Relaxed structures from a DFT study of these cases:
- the reaction Zr* + F* + Hacnac(g) → Zr(acnac)* + HF(g) (acnac = 4-iminopent-2-en-2-olate) at the added Zr atom (originally bonded to 6 F) on β-ZrF4(100) with one added ZrF4 unit
- the reaction Zr(acnac)* + 3 F* → ZrF3(acnac)(g) (acnac = 4-iminopent-2-en-2-olate) at the added Zr atom (originally bonded to 6 F) on β-ZrF4(100) with one added ZrF4 unit
- the reaction Zr* + 4 F* → ZrF4(g) at the added Zr atom (originally bonded to 6 F) on β-ZrF4(100) with one added ZrF4 unit
- the reaction Zr* + 4 F* + Hacnac(g) → ZrF3(acnac)(g) + HF(g) (acnac = 4-iminopent-2-en-2-olate) at the added Zr atom (originally bonded to 6 F) on β-ZrF4(100) with one added ZrF4 unit
- the etch reaction ZrF4(s) + Hacnac(g) → ZrF3(acnac)(g) + HF(g) (acnac = 4-iminopent-2-en-2-olate) of bulk ZrF4 (C2/c)
- the added Zr atom (originally bonded to 6 F) carrying 1 acnac (the surface has 1 F fewer; acnac = 4-iminopent-2-en-2-olate) on β-ZrF4(100) with one added ZrF4 unit

They can include metastable forms and reference structures, such as a clean host or a free molecule. Learned potentials proposed many of the starting structures, and made any amorphous part.

A slab (C5F131H8NOZr33), relaxed in r2SCAN+rVV10 with the first 54 atoms held:
179
Lattice="12.5928 0 0 3.1541 12.1914 0 0 0 35" pbc="T T F"
F 8.293 0.229 6.013
F 3.203 1.425 6
F 3.574 6.325 6.014
F 11.076 7.521 6
F 10.513 4.226 6.604
F 6.764 6.041 6.618
F 5.794 10.322 6.604
F 14.638 12.137 6.617
F 1.495 4.386 6.896
F 9.369 10.482 6.896
F 5.878 0.895 7.079
F 13.751 6.991 7.079
F 4.005 3.724 7.285
F 11.879 9.819 7.285
Zr 4.113 1.719 7.613
Zr 2.83 5.574 7.57
Zr 11.987 7.815 7.613
Zr 10.704 11.67 7.57
F 10.845 2.102 8.087
F 6.126 8.197 8.088
F 8.74 5.354 8.188
F 4.021 11.45 8.188
F 11.486 5.972 8.32
F 6.767 12.068 8.32
F 4.787 5.819 8.4
F 12.66 11.915 8.4
Zr 11.532 0.152 8.48
Zr 10.416 4.125 8.471
Zr 6.812 6.248 8.48
Zr 5.697 10.221 8.471
F 7.436 0.999 9.049
F 2.662 2.151 9
F 2.717 7.094 9.049
F 10.536 8.247 9.001
F 0.376 1.393 9.327
F 5.309 2.244 9.284
F 8.855 3.015 9.265
F 12.305 3.808 9.312
F 6.688 4.335 9.289
F 8.249 7.488 9.327
F 13.182 8.34 9.285
F 4.135 9.111 9.265
F 7.586 9.904 9.312
F 14.561 10.431 9.289
F 2.225 4.56 9.396
F 10.1 10.656 9.396
F 10.72 0.757 10.428
Zr 7.088 2.545 10.386
Zr 1.327 2.974 10.4
F 10.132 5.055 10.414
F 6.001 6.853 10.428
Zr 2.369 8.641 10.386
Zr 9.201 9.069 10.4
F 5.413 11.15 10.414
F 14.061 7.06 11.439
F 11.025 9.437 11.409
F 6.198 0.979 11.454
F 1.84 1.195 11.456
F 8.642 1.624 11.485
F 3.097 3.361 11.49
F 5.618 3.504 11.546
F 8.038 4.025 11.468
F 9.709 7.301 11.455
F 3.924 7.739 11.511
F 3.321 10.14 11.473
F 8.673 10.734 11.539
F 12.288 2.456 11.566
F 13.411 4.638 11.557
F 7.548 8.558 11.552
F 13.518 9.577 11.575
Zr 9.382 5.383 12.333
F 7.49 6.169 12.305
Zr 4.669 11.485 12.349
F 12.228 0.097 12.351
Zr 10.607 1.465 12.363
F 10.303 3.483 12.37
Zr 5.891 7.559 12.37
F 5.582 9.595 12.419
F 5.087 5.704 12.816
F 11.391 5.686 12.772
F 6.674 11.811 12.76
F 13.005 11.78 12.78
F 10.596 11.341 12.984
Zr 12.15 9.925 13.126
F 4.628 1.797 13.174
Zr 4.302 3.809 13.17
F 2.683 5.177 13.206
Zr 13.394 5.995 13.181
F 12.449 7.895 13.203
Zr 8.691 12.09 13.167
F 10.412 9.025 13.819
F 9.36 6.714 13.948
F 2.224 7.436 13.863
F 1.495 0.614 13.989
F 9.282 1.795 13.97
F 2.625 2.797 13.981
F 6.264 3.625 14.038
F 13.051 4.021 14.028
F 8.658 4.32 14.013
F 7.142 7.893 14.026
F 8.348 10.215 14.035
F 6.901 1.211 14.077
F 11.792 1.841 14.087
F 4.639 7.947 14.052
F 13.997 9.76 14.146
F 3.878 10.408 14.071
F 4.85 0.242 15.135
Zr 0.972 2.31 15.121
Zr 7.843 2.747 15.147
F 4.179 4.456 15.124
F 12.862 6.25 15.119
Zr 8.895 8.4 15.086
Zr 3.06 8.801 15.123
F 11.875 10.82 15.077
F 10.758 7.661 15.813
F 9.628 3.136 16.137
F 3.54 6.937 16.113
F 0.196 0.684 16.233
F 2.628 1.431 16.227
F 1.909 3.825 16.22
F 14.024 8.205 16.234
F 7.299 9.179 16.16
F 9.716 9.965 16.237
F 8.271 0.942 16.258
F 6.093 2.316 16.291
F 7.495 4.369 16.416
F 8.351 6.916 16.426
F 15.043 10.415 16.441
F 12.168 3.074 16.488
F 4.648 9.206 16.469
Zr 4.525 1.192 17.043
Zr 3.341 5.11 17.046
Zr 11.172 11.186 17.018
Zr 12.364 7.245 17.148
F 12.152 9.409 17.14
F 5.413 5.446 17.151
F 6.83 11.482 17.218
F 11.473 5.405 17.288
F 6.264 0.03 17.406
F 14.069 5.93 17.363
F 4.03 3.168 17.466
F 13.091 11.777 17.648
Zr 7.303 5.813 17.947
F 6.191 7.608 17.933
Zr 6.146 9.682 17.888
Zr 15.174 11.827 17.888
Zr 10.711 3.496 17.967
F 4.501 11.216 18.058
F 9.186 4.921 18.238
F 10.584 7.706 18.258
F 11.761 1.543 18.455
F 9.328 2.352 18.646
F 8.068 9.566 18.596
F 10.578 10.462 18.806
F 4.385 1.078 18.922
F 3.484 5.345 18.91
F 13.04 7.633 18.883
F 8.227 7.102 19.277
F 6.736 4.788 19.423
F 11.566 4 19.59
F 14.918 11.044 19.587
F 5.567 9.501 19.672
Zr 9.647 8.638 19.903
H 9.406 6.048 20.866
O 11.333 9.092 20.903
N 10.077 6.794 21.014
H 13.947 9.633 21.127
F 8.488 9.344 21.234
C 12.22 8.574 21.704
C 11.037 6.437 21.839
C 13.368 9.455 22.036
H 10.173 4.481 22.105
H 11.939 4.541 22.178
C 12.099 7.296 22.189
C 11.023 5.069 22.445
H 13.005 10.426 22.375
H 14.015 9.013 22.789
H 12.862 6.92 22.854
H 10.993 5.149 23.534

A slab (C5F131H8NOZr33), relaxed in r2SCAN+rVV10 with the first 54 atoms held:
179
Lattice="12.5928 0 0 3.1541 12.1914 0 0 0 35" pbc="T T F"
F 8.293 0.229 6.013
F 3.203 1.425 6
F 3.574 6.325 6.014
F 11.076 7.521 6
F 10.513 4.226 6.604
F 6.764 6.041 6.618
F 5.794 10.322 6.604
F 14.638 12.137 6.617
F 1.495 4.386 6.896
F 9.369 10.482 6.896
F 5.878 0.895 7.079
F 13.751 6.991 7.079
F 4.005 3.724 7.285
F 11.879 9.819 7.285
Zr 4.113 1.719 7.613
Zr 2.83 5.574 7.57
Zr 11.987 7.815 7.613
Zr 10.704 11.67 7.57
F 10.845 2.102 8.087
F 6.126 8.197 8.088
F 8.74 5.354 8.188
F 4.021 11.45 8.188
F 11.486 5.972 8.32
F 6.767 12.068 8.32
F 4.787 5.819 8.4
F 12.66 11.915 8.4
Zr 11.532 0.152 8.48
Zr 10.416 4.125 8.471
Zr 6.812 6.248 8.48
Zr 5.697 10.221 8.471
F 7.436 0.999 9.049
F 2.662 2.151 9
F 2.717 7.094 9.049
F 10.536 8.247 9.001
F 0.376 1.393 9.327
F 5.309 2.244 9.284
F 8.855 3.015 9.265
F 12.305 3.808 9.312
F 6.688 4.335 9.289
F 8.249 7.488 9.327
F 13.182 8.34 9.285
F 4.135 9.111 9.265
F 7.586 9.904 9.312
F 14.561 10.431 9.289
F 2.225 4.56 9.396
F 10.1 10.656 9.396
F 10.72 0.757 10.428
Zr 7.088 2.545 10.386
Zr 1.327 2.974 10.4
F 10.132 5.055 10.414
F 6.001 6.853 10.428
Zr 2.369 8.641 10.386
Zr 9.201 9.069 10.4
F 5.413 11.15 10.414
F 14.091 7.04 11.43
F 9.705 7.288 11.432
F 6.187 0.988 11.469
F 1.842 1.196 11.459
F 8.637 1.627 11.483
F 3.105 3.365 11.486
F 5.611 3.492 11.546
F 8.031 4.034 11.47
F 3.931 7.748 11.511
F 10.984 9.409 11.457
F 3.317 10.147 11.474
F 8.652 10.751 11.518
F 12.287 2.457 11.563
F 13.422 4.625 11.586
F 7.553 8.555 11.552
F 13.513 9.585 11.556
Zr 9.384 5.389 12.33
F 7.488 6.174 12.331
F 12.228 0.102 12.362
Zr 10.608 1.469 12.36
F 10.293 3.482 12.362
Zr 5.894 7.56 12.371
F 5.583 9.597 12.412
Zr 4.67 11.485 12.352
F 13.001 11.784 12.735
F 5.083 5.699 12.814
F 11.392 5.67 12.771
F 6.676 11.806 12.789
F 10.583 11.303 12.962
F 12.454 7.886 13.097
Zr 12.167 9.929 13.129
F 4.63 1.793 13.239
Zr 4.301 3.805 13.17
F 2.685 5.185 13.239
Zr 13.388 6.007 13.194
Zr 8.698 12.078 13.17
F 2.578 2.805 13.935
F 9.398 6.783 13.904
F 2.21 7.444 13.86
F 1.487 0.606 13.998
F 9.294 1.799 13.966
F 6.295 3.63 14.009
F 8.679 4.361 14.032
F 4.638 7.941 14.043
F 7.122 7.932 14.03
F 8.403 10.148 13.987
F 6.923 1.186 14.075
F 11.807 1.868 14.084
F 13.044 4.088 14.107
F 10.578 9.014 14.054
F 3.877 10.399 14.066
F 13.98 9.744 14.159
F 11.925 10.996 15.004
Zr 0.977 2.315 15.126
Zr 7.851 2.762 15.139
F 4.197 4.383 15.138
F 12.763 6.384 15.122
Zr 8.878 8.381 15.119
Zr 3.074 8.787 15.125
F 4.89 0.155 15.156
F 9.648 3.165 16.115
F 3.558 6.884 16.062
F 10.511 7.557 16.102
F 2.679 1.424 16.179
F 6.047 2.281 16.22
F 1.938 3.79 16.246
F 8.104 6.8 16.232
F 9.685 10.027 16.215
F 0.239 0.696 16.264
F 8.271 1.014 16.289
F 14.105 8.197 16.266
F 7.337 9.164 16.272
F 15.082 10.434 16.406
F 12.178 3.084 16.502
F 7.452 4.274 16.485
F 4.656 9.162 16.492
F 12.113 9.368 16.858
Zr 11.189 11.218 16.922
Zr 4.539 1.168 17.042
Zr 3.362 5.093 17.054
F 5.415 5.484 17.15
Zr 12.401 7.28 17.205
F 6.805 11.468 17.228
F 14.078 5.915 17.335
F 6.29 0.037 17.445
F 11.529 5.434 17.41
F 4.057 3.144 17.505
F 13.111 11.749 17.577
Zr 6.104 9.683 17.929
Zr 15.161 11.816 17.886
Zr 10.714 3.493 17.979
Zr 7.322 5.816 17.95
F 6.172 7.631 18.074
F 4.486 11.171 18.077
F 9.186 4.894 18.194
F 11.756 1.52 18.456
F 9.328 2.326 18.625
F 10.831 7.769 18.582
F 8.044 9.694 18.729
F 10.812 10.447 18.698
F 13.318 7.848 18.77
F 4.403 1.031 18.937
F 3.478 5.34 18.916
F 8.427 7.163 18.986
F 6.725 4.839 19.448
F 11.551 3.927 19.621
F 14.884 11.03 19.579
F 5.641 9.624 19.76
Zr 9.594 8.831 19.934
H 8.394 11.282 20.7
N 9.296 10.833 20.828
H 7.192 1.54 20.95
O 11.259 9.018 21.023
H 13.859 9.072 21.101
C 10.186 11.65 21.344
F 8.666 8.041 21.38
H 5.587 1.051 21.508
C 11.997 9.978 21.509
C 6.654 0.878 21.635
C 11.52 11.261 21.634
C 13.358 9.564 21.937
H 12.179 12.01 22.049
H 13.953 10.407 22.277
H 6.953 1.157 22.646
H 13.272 8.826 22.737

A slab (C5F131H8NOZr33), relaxed in r2SCAN+rVV10 with the first 54 atoms held:
179
Lattice="12.5928 0 0 3.1541 12.1914 0 0 0 35" pbc="T T F"
F 8.293 0.229 6.013
F 3.203 1.425 6
F 3.574 6.325 6.014
F 11.076 7.521 6
F 10.513 4.226 6.604
F 6.764 6.041 6.618
F 5.794 10.322 6.604
F 14.638 12.137 6.617
F 1.495 4.386 6.896
F 9.369 10.482 6.896
F 5.878 0.895 7.079
F 13.751 6.991 7.079
F 4.005 3.724 7.285
F 11.879 9.819 7.285
Zr 4.113 1.719 7.613
Zr 2.83 5.574 7.57
Zr 11.987 7.815 7.613
Zr 10.704 11.67 7.57
F 10.845 2.102 8.087
F 6.126 8.197 8.088
F 8.74 5.354 8.188
F 4.021 11.45 8.188
F 11.486 5.972 8.32
F 6.767 12.068 8.32
F 4.787 5.819 8.4
F 12.66 11.915 8.4
Zr 11.532 0.152 8.48
Zr 10.416 4.125 8.471
Zr 6.812 6.248 8.48
Zr 5.697 10.221 8.471
F 7.436 0.999 9.049
F 2.662 2.151 9
F 2.717 7.094 9.049
F 10.536 8.247 9.001
F 0.376 1.393 9.327
F 5.309 2.244 9.284
F 8.855 3.015 9.265
F 12.305 3.808 9.312
F 6.688 4.335 9.289
F 8.249 7.488 9.327
F 13.182 8.34 9.285
F 4.135 9.111 9.265
F 7.586 9.904 9.312
F 14.561 10.431 9.289
F 2.225 4.56 9.396
F 10.1 10.656 9.396
F 10.72 0.757 10.428
Zr 7.088 2.545 10.386
Zr 1.327 2.974 10.4
F 10.132 5.055 10.414
F 6.001 6.853 10.428
Zr 2.369 8.641 10.386
Zr 9.201 9.069 10.4
F 5.413 11.15 10.414
F 14.068 7.052 11.431
F 9.706 7.295 11.445
F 11.013 9.419 11.419
F 6.188 0.984 11.456
F 1.843 1.197 11.457
F 8.638 1.624 11.485
F 3.099 3.368 11.494
F 5.616 3.499 11.549
F 8.035 4.028 11.469
F 3.927 7.741 11.51
F 3.322 10.141 11.473
F 8.659 10.737 11.531
F 12.287 2.458 11.564
F 13.417 4.633 11.568
F 7.551 8.554 11.554
F 13.52 9.581 11.571
F 12.232 0.101 12.349
Zr 9.381 5.385 12.331
F 7.485 6.168 12.313
Zr 10.609 1.468 12.361
F 10.298 3.483 12.366
Zr 5.892 7.559 12.371
F 5.585 9.597 12.42
Zr 4.671 11.485 12.351
F 5.084 5.701 12.82
F 11.39 5.679 12.773
F 6.677 11.813 12.771
F 13.012 11.783 12.764
F 10.594 11.336 12.936
Zr 12.153 9.931 13.12
F 4.634 1.796 13.203
Zr 4.304 3.808 13.177
F 2.683 5.181 13.238
Zr 13.39 5.999 13.185
F 12.445 7.893 13.166
Zr 8.698 12.088 13.166
F 2.217 7.454 13.838
F 9.365 6.744 13.924
F 10.466 9.037 13.899
F 1.494 0.607 13.994
F 9.29 1.798 13.97
F 2.609 2.796 13.964
F 6.282 3.622 14.029
F 8.668 4.339 14.023
F 4.639 7.946 14.046
F 7.134 7.902 14.034
F 8.367 10.197 14.023
F 6.918 1.194 14.082
F 11.798 1.848 14.083
F 13.046 4.039 14.053
F 3.867 10.4 14.067
F 13.967 9.755 14.171
F 11.858 10.928 15.024
F 4.875 0.213 15.147
Zr 0.974 2.312 15.123
Zr 7.853 2.754 15.148
F 4.199 4.413 15.143
F 12.842 6.291 15.12
Zr 8.891 8.394 15.098
Zr 3.055 8.788 15.118
F 10.676 7.604 15.887
F 9.634 3.157 16.132
F 3.546 6.891 16.068
F 0.203 0.691 16.236
F 2.652 1.43 16.212
F 1.925 3.811 16.229
F 7.299 9.174 16.193
F 9.704 9.972 16.248
F 8.276 0.977 16.282
F 6.086 2.297 16.276
F 14.076 8.179 16.255
F 7.466 4.343 16.446
F 8.282 6.885 16.385
F 15.068 10.414 16.426
F 12.174 3.086 16.492
F 4.644 9.152 16.481
Zr 4.536 1.182 17.041
F 12.165 9.407 16.95
Zr 11.19 11.197 16.974
Zr 3.347 5.101 17.058
F 5.418 5.484 17.182
Zr 12.369 7.267 17.178
F 6.825 11.48 17.202
F 6.28 0.014 17.438
F 11.472 5.431 17.363
F 14.069 5.917 17.37
F 4.049 3.156 17.488
F 13.106 11.763 17.621
Zr 6.107 9.696 17.878
Zr 15.17 11.818 17.888
Zr 10.725 3.482 17.987
Zr 7.33 5.808 17.965
F 6.254 7.629 18.036
F 4.513 11.22 18.02
F 9.163 4.856 18.239
F 10.661 7.824 18.347
F 11.789 1.528 18.46
F 9.354 2.299 18.626
F 8.009 9.661 18.653
F 13.144 7.764 18.83
F 10.758 10.418 18.77
F 4.398 1.05 18.93
F 3.476 5.323 18.924
F 8.421 7.077 19.205
F 6.701 4.917 19.507
F 11.583 3.949 19.604
F 14.951 11.018 19.578
F 5.497 9.539 19.668
Zr 9.574 8.78 19.918
H 5.94 0.936 20.998
O 9.495 10.507 20.976
F 10.769 7.889 21.077
H 7.502 7.511 21.292
N 7.892 8.448 21.304
C 8.669 11.187 21.716
C 5.904 0.413 21.956
C 7.187 9.265 22.053
H 5.081 9.205 22.235
C 7.53 10.625 22.237
H 6.909 0.448 22.381
H 5.206 0.923 22.615
H 5.864 7.682 22.673
C 5.95 8.766 22.73
H 6.882 11.235 22.849
H 5.927 9.078 23.775

A slab (C5F131H8NOZr33), relaxed in r2SCAN+rVV10 with the first 54 atoms held:
179
Lattice="12.5928 0 0 3.1541 12.1914 0 0 0 35" pbc="T T F"
F 8.293 0.229 6.013
F 3.203 1.425 6
F 3.574 6.325 6.014
F 11.076 7.521 6
F 10.513 4.226 6.604
F 6.764 6.041 6.618
F 5.794 10.322 6.604
F 14.638 12.137 6.617
F 1.495 4.386 6.896
F 9.369 10.482 6.896
F 5.878 0.895 7.079
F 13.751 6.991 7.079
F 4.005 3.724 7.285
F 11.879 9.819 7.285
Zr 4.113 1.719 7.613
Zr 2.83 5.574 7.57
Zr 11.987 7.815 7.613
Zr 10.704 11.67 7.57
F 10.845 2.102 8.087
F 6.126 8.197 8.088
F 8.74 5.354 8.188
F 4.021 11.45 8.188
F 11.486 5.972 8.32
F 6.767 12.068 8.32
F 4.787 5.819 8.4
F 12.66 11.915 8.4
Zr 11.532 0.152 8.48
Zr 10.416 4.125 8.471
Zr 6.812 6.248 8.48
Zr 5.697 10.221 8.471
F 7.436 0.999 9.049
F 2.662 2.151 9
F 2.717 7.094 9.049
F 10.536 8.247 9.001
F 0.376 1.393 9.327
F 5.309 2.244 9.284
F 8.855 3.015 9.265
F 12.305 3.808 9.312
F 6.688 4.335 9.289
F 8.249 7.488 9.327
F 13.182 8.34 9.285
F 4.135 9.111 9.265
F 7.586 9.904 9.312
F 14.561 10.431 9.289
F 2.225 4.56 9.396
F 10.1 10.656 9.396
F 10.72 0.757 10.428
Zr 7.088 2.545 10.386
Zr 1.327 2.974 10.4
F 10.132 5.055 10.414
F 6.001 6.853 10.428
Zr 2.369 8.641 10.386
Zr 9.201 9.069 10.4
F 5.413 11.15 10.414
F 6.207 0.955 11.433
F 1.812 1.181 11.438
F 14.064 7.055 11.448
F 10.995 9.469 11.444
F 8.64 1.641 11.491
F 3.081 3.315 11.508
F 8.033 4.047 11.469
F 13.375 4.649 11.525
F 9.706 7.292 11.451
F 3.912 7.736 11.508
F 13.5 9.556 11.549
F 3.309 10.148 11.476
F 8.689 10.746 11.532
F 12.279 2.454 11.559
F 5.628 3.489 11.564
F 7.559 8.557 11.564
Zr 4.661 11.486 12.345
F 12.206 0.087 12.396
Zr 10.602 1.461 12.367
F 10.297 3.487 12.391
Zr 9.381 5.385 12.357
F 7.49 6.184 12.358
Zr 5.89 7.559 12.36
F 5.566 9.578 12.384
F 6.659 11.803 12.73
F 12.959 11.772 12.74
F 5.089 5.698 12.765
F 11.397 5.697 12.769
F 4.586 1.792 13.122
F 2.685 5.152 13.077
Zr 13.406 5.981 13.146
Zr 4.309 3.822 13.185
F 12.507 7.892 13.239
Zr 12.164 9.912 13.165
F 10.557 11.298 13.17
Zr 8.672 12.093 13.151
F 10.415 8.929 13.809
F 1.519 0.686 13.948
F 6.864 1.301 13.949
F 9.296 1.761 13.988
F 13.111 4.038 14.013
F 8.641 4.278 14.047
F 9.372 6.721 13.963
F 2.235 7.295 13.97
F 4.607 7.896 14.026
F 14.195 9.733 13.99
F 8.23 10.174 13.957
F 11.806 1.895 14.062
F 2.706 2.845 14.128
F 6.19 3.657 14.121
F 7.077 7.947 14.066
F 3.988 10.435 14.093
F 4.803 0.236 15.1
Zr 0.971 2.315 15.128
F 4.111 4.677 15.097
F 12.736 6.244 15.111
Zr 8.837 8.478 15.06
Zr 3.093 8.804 15.096
F 12.102 10.539 15.099
Zr 7.819 2.681 15.157
F 9.778 10.202 15.893
F 12.737 0.647 16.129
F 8.102 0.794 16.132
F 10.582 7.768 16.076
F 13.902 8.239 16.09
F 8.201 6.813 16.187
F 2.538 1.443 16.286
F 6.061 2.237 16.283
F 9.556 2.952 16.257
F 1.835 3.959 16.281
F 3.487 7.047 16.297
F 4.823 9.22 16.312
F 12.149 3.061 16.436
F 7.514 9.195 16.445
F 7.451 4.275 16.46
F 15.195 10.262 16.51
Zr 4.476 1.134 17.043
F 11.372 5.402 17.043
Zr 12.329 7.218 16.991
Zr 3.336 5.132 17.072
F 13.247 11.829 17.121
F 5.39 5.429 17.206
Zr 11.159 11.137 17.155
F 6.754 11.444 17.232
F 4.029 3.179 17.342
F 12.236 9.339 17.393
F 9.276 12.154 17.48
F 13.982 6.146 17.573
Zr 15.136 11.844 17.828
Zr 7.358 5.83 17.858
F 6.236 7.582 17.95
Zr 10.772 3.525 17.97
Zr 6.01 9.655 17.969
F 4.476 11.298 18.104
F 9.202 4.883 18.183
F 9.98 9.745 18.29
F 11.844 1.558 18.425
F 11.432 7.358 18.747
F 8.585 7.252 18.793
F 4.183 1.136 18.916
F 9.528 2.428 18.921
F 3.392 5.233 18.948
O 11.422 11.775 18.983
F 7.571 9.594 19.21
F 11.893 4.139 19.366
F 4.817 9.175 19.369
H 7.455 1.961 19.528
F 6.831 5.073 19.504
F 14.619 11.014 19.456
Zr 9.634 8.642 19.996
H 6.097 0.98 20.107
C 11.107 12.186 20.2
C 7.144 1.241 20.282
N 11.706 9.243 20.637
H 12.282 8.411 20.734
F 9.928 7.106 21.08
H 7.216 1.695 21.268
C 11.524 11.524 21.315
F 8.978 9.742 21.385
C 12.149 10.236 21.356
H 14.16 10.615 21.907
C 13.304 10.052 22.286
H 11.435 12.054 22.255
H 13.583 9.005 22.397
H 13.056 10.465 23.265
